Calculated properties

PBE+U predicts that Li<sub>2</sub>CrI<sub>6</sub>O<sub>18</sub> (space group P3) has a maximum site-projected spin moment of 2.180 μB.